crystal & case & theory & remark & result \\
\hline
hydroxylated anatase TiO₂(001) at a terminal OH coverage of 4.7 nm⁻² & C atom (in C11H24HfN3; bonded to 3 H and N; one of 6 alike) of reacted HfCp(NMe2)3 (turned into C11H24HfN3 (with H from the slab, on O)), coverage 0.78 per nm² & HSE06 ΔSCF on r2SCAN+rVV10 geometries & not checked against measurements; the real surface's full reconstruction is left out; other products may be lower & XPS C 1s chemical shift referenced to C bonded to 3 H and one N in gaseous tris(dimethylamido)cyclopentadienylhafnium -0.15 eV \\
gallium monophosphide & W_Ga, charge +1, spin 1, about Td symmetry, nucleus: P with 4 Ga at 2.35 to 2.37 Å, 4.54 Å from the atom with the most spin, mean of 12 alike & DD-PBE0 on HSE06 geometries & - & Voronoi spin population of the atom 0.005 electrons \\